First-principles data

| Crystal | System | Theory | W-O Wiberg bond order (bond to the leaving group) | Intrinsic atomic orbital charge on the central W [e] | Intrinsic atomic orbital charge on the leaving O [e] |
|---|---|---|---|---|---|
| 2nd intermediate of W-O scission in WO3 wet etching (etchant H3PO4, water solvent, cluster model WO2(OH)-OWO2OH) | 1 further explicit water, etchant at 1 mol/L, a path on which the metal first binds the new group; at this point: with the bond whole and a new group other than water on the metal | ωB97M-V/SMD//B3LYP-D4 | 0.81 | 2.05 | -0.78 |